The reaction O-H* + SiH3(NiPr2) → O-SiH3* + HNiPr2 (first ligand exchange) on hydroxylated hexagonal La2O3(0001), with 10.0 OH per nm² (1.20 nm² cell) was studied in r2SCAN+rVV10, where its interatomic distance of the newly created Si-O bond in the reaction product equals 1.60 Å.
Within r2SCAN+rVV10, the reaction O-SiHMe2* + O3 → O-SiHMe(OOOMe)* (oxidant's insertion; following O-H* + SiH2Me2 → O-SiHMe2* + H2; the grafted Si is bonded to one O of the surface) on α-cristobalite SiO$_2$(101) with 4.9 single Si-OH groups per nm² (lateral cell area of 1.63 nm²) (remark: other bonds change too) is found to have an interatomic distance of the newly created Si-O bond in the reaction product of 1.68 Å and an interatomic distance of the newly created C-O bond in the reaction product of 1.43 Å.